1. O interstitial in low-density amorphous InGaZnO4 (5.24 g/cm³), at a site where it rests at charge 0 as a peroxide ion, with O bonded to Ga at 1.86 Å, In at 2.18 Å, and O bonded to Zn at 2.02 Å, In at 2.18 Å: HSE (remark: a learned potential made the glass; not checked against measurements, and a related check on crystals missed; a single hole may be bound too weakly; one site in one model) effective correlation energy U -0.77 eV